First-principles data

Sr2TiSnO6 [#87], +2% uniaxial strain along [001] / DFT-PBE / me* 0.56 m0
Mn2OS [#115] / RPBE (remark: doubtful) / me* 1.12 m0
Hf3ZrO8 [#1], +4.5% shear strain between [010] and [001] / DFT-PBE / me* 1.46 m0
Al4Se3S [P3m1] / PBE+D3(BJ) / me* 0.53 m0
In2GaAlS6 [#146] / DFT-PBE / me* 0.09 m0
SnSi3O8 [#5], on the lattice of GeSi3O8 / LAK / me* 0.62 m0
LaAlO3 [#74], +3.6% biaxial strain in the (001) plane, other dimensions held / r2SCAN+D4 / me* 0.70 m0
LiInTe2 [#115] / rev-vdW-DF2 / me* 0.12 m0